Calculated properties

tetragonal Rb₂CuCl₃ (I4/mmm); MACE-MPA-0 (machine-learned potential); elastic constant C44: 3.79 GPa; Poisson's ratio (Hill average): 0.287; longitudinal speed of sound in a polycrystal: 2.695 km/s; transverse speed of sound in a polycrystal: 1.472 km/s; elastic Debye temperature: 154.1 K
rhombohedral CsRhS₂ (R-3m); PET-OMat-S (machine-learned potential); bulk modulus: 60 GPa
rhombohedral Ti₂Co₃Rh₃ (R-3m); PET-OMat-S (machine-learned potential); bulk modulus: 199 GPa
8H-SiC (P6₃mc), -2.4% biaxial strain in the (11-20) plane; TASK; electron effective mass: 0.35 electron masses; vs lab value: unstrained SiC (phase not stated): electron mass 0.6 m_e (mean value)
rhombohedral FeCo₃Au₃ (R3m); PBEsol; magnetic moment: 1.13 μB per atom
rhombohedral Cd₄La₃GdPd₈ (R-3m); PBEsol; lattice constant a: 9.228 Å; lattice constant c: 13.60 Å; density: 9.313 g/cm³; mean distance to the nearest neighbour: 2.790 Å
tetragonal HfMo₃N₂ (P4mm); HSE06; volume: 12.3 Å³ per atom
rhombohedral Mg₂LaSbO₆ (R3); r2SCAN; computed smallest direct gap: 4.053 eV